First-principles data

According to r²SCAN, SnIrZr in No. 189 has an imaginary dielectric function ε<sub>2</sub> (interband only) at 0.5 eV of 3.8, an imaginary dielectric function ε<sub>2</sub> (interband only) at 0.75 eV of 8.7, an imaginary dielectric function ε<sub>2</sub> (interband only) at 1 eV of 13, an imaginary dielectric function ε<sub>2</sub> (interband only) at 1.25 eV of 19, an imaginary dielectric function ε<sub>2</sub> (interband only) at 1.5 eV of 22 and an imaginary dielectric function ε<sub>2</sub> (interband only) at 2 eV of 20.

According to r²SCAN, Ti2NbGa in Cmcm has an imaginary dielectric function ε<sub>2</sub> (interband only) at 3 eV of 18 and an imaginary dielectric function ε<sub>2</sub> (interband only) at 5 eV of 9.3.